SCAN predicts that Al2 Co1 Ru1 (P4/mmm, no. 123) has an electronic DOS in a window of about ±0.2 eV centered on the Fermi energy of 0.415 states/eV per atom and an average band velocity magnitude at E_F of 5.180 10⁵ m/s. PET-MAD-S 1.6 (machine-learned potential) predicts that Ge1 Si1 Sn2 (C2/m, no. 12) ((100)-plane biaxial strain: +4.5%) has an energy relative to the unstrained structure of 39.24 meV atom⁻¹ and a direction-averaged in-plane stress σ_ip (positive for tension) of 4.664 GPa. GGA-PBEsol gives tin carbide (P6_3mc, no. 186) a calculated direct band gap of 0.955 eV. revPBE predicts that molybdenum mononitride (P6_3/mmc, no. 194) has an electronic DOS in a window of about ±0.2 eV centered on the Fermi energy of 0.376 states/eV per atom. GGA-PBE gives La1 O6 Pb2 Ta1 (Pmm2, no. 25) a calculated direct band gap of 2.107 eV. GGA-PBE gives TiCrC2 (R-3m) an electronic DOS in a window of about ±0.2 eV centered on the Fermi energy of 0.474 states/eV per atom and an average band velocity magnitude at E_F of 2.899 10⁵ m/s. GGA-PBE gives Co1 Ga5 Hf1 (P4/mmm, no. 123) an E_f of -0.4 eV per atom. MS2 gives Co1 Cu1 (R-3m, no. 166) (uniaxial [11-20] strain of -0.75%) a total magnetic moment per atom of 0.9 μ_B/atom.